DFT results

According to PBEsol on HSE06 geometries, Pt in an interstitial position in 4H-SiC (4H polytype, charge +1, spin 1/2, about C1 symmetry, nucleus: Si with 4 C at 1.85 to 1.93 Å and 1 Pt at 2.53 Å, 1.87 Å from the atom with the most spin) (remark: the isotropic part lacks core polarization) has a ²⁹Si isotropic hyperfine coupling constant of 9.46 MHz and a b(²⁹Si) (A∥ = a + 2b) of 0.60 MHz.

According to HSE, a Re-for-Hf substitution in HfSiO4 (I4_1/amd) has a distance between Re and its nearest neighbor O in the -3 charge state of 2.15 Å and an off-center displacement of Re (charge state -3) of 0.65 Å.

According to HSE, a Cr-for-Ga substitution in cubic GaP (charge -2, spin 5/2, about Td symmetry, nucleus: Ga with 4 P at 2.36 to 2.37 Å, 5.44 Å from the atom with the most spin, mean of 6 alike) (remark: the isotropic part lacks core polarization) has an isotropic hf interaction constant a of ⁶⁹Ga of 1.03 MHz and a ⁶⁹Ga anisotropic hyperfine parameter b (A∥ = a + 2b) of 0.10 MHz.

At the r²SCAN level, the Cl-H complex (off-center substitutional Cl at the Ru site, interstitial H) in Ru (P6_3/mmc) (96-atom host supercell) shows a Cl–H separation in the most stable configuration found of 2.37 Å.